compound; symmetry; system; method; RPBE molecular adsorption energy of CO2 [eV]
ZrCuZn5; #123; (112) face; RPBE; -0.43